Computed values

crystal, system, method, remark, result
near-interface oxygen vacancy in a-ZrO₂/a-Al₂O₃, "5.2 Å into the amorphous Al2O3 from interface 1, total charge 0, reaction: the O vacancy + H2 → 2 H on its cations", r2SCAN meta-GGA, one path at one site in one model; not checked against measurements, "initial-state energy relative to the isolated neutral site and gas-phase H₂ 0.71 eV; TS energy referenced to the separated reactants, neutral site and gas-phase H₂ 1.22 eV; relative energy of the final state (zero: separated neutral site and H₂ gas molecule) -0.84 eV"
normal Al–O bond near the Al₂O₃/In₀.₅Ga₀.₅As interface on the As-terminated (001) face, "1.7 Å into the amorphous Al2O3 from interface 1, the upper As-terminated (001) face of In0.5Ga0.5As against Al2O3, total charge 0, reaction: Al-O + H2 → Al-H + H-O", r2SCAN meta-GGA, one path at one site in one model; may include a change elsewhere in the stack; not checked against measurements, "initial-state energy relative to the isolated neutral site and gas-phase H₂ 0.81 eV; TS energy referenced to the separated reactants, neutral site and gas-phase H₂ 1.78 eV; relative energy of the final state (zero: separated neutral site and H₂ gas molecule) 0.23 eV"
V_O near the interface of orthorhombic HfO₂ with its (100) face on amorphous SiO₂, "5.0 Å into the amorphous SiO2 from interface 1, total charge 0, reaction: Si-Si + H2 → Si-H + H-Si", r2SCAN meta-GGA, one path at one site in one model; may include a change elsewhere in the stack; not checked against measurements, "initial-state energy relative to the isolated neutral site and gas-phase H₂ 0.00 eV; TS energy referenced to the separated reactants, neutral site and gas-phase H₂ 2.01 eV; relative energy of the final state (zero: separated neutral site and H₂ gas molecule) -0.82 eV"
near-interfacial V_O center in the SiO₂ (amorphous)/β-Ga₂O₃(2̄01) stack, "1.7 Å into the β-Ga2O3 from interface 1, total charge 0, reaction: the O vacancy + H2 → 2 H on its cations", r2SCAN meta-GGA, "one path at one site in one model; the start was held apart, and is no minimum; not checked against measurements", initial-state energy relative to the isolated neutral site and gas-phase H₂ 1.30 eV